Simulation summary

ZnCd2Sn3O6 (space group #99), P = 4 GPa by rev-vdW-DF2 => average volume per atom 15.3 Å^3/atom
YSc4GaN6 (space group #10), uniaxial [100] strain of +1.5% by SevenNet-l3i5 (machine-learned potential) => average volume per atom 11.9 Å^3/atom